With HSE12s, we obtain for Zn2IrSr (space group R3m, no. 160) a lowest optical phonon at the zone centre (negative if imaginary) of 64.91 cm⁻¹.

With r²SCAN+D3(BJ)-ATM, we obtain for ZnInV4C2 (space group P-6m2, no. 187) a density of states within about 0.2 eV of the Fermi level of 0.491 states/eV per atom.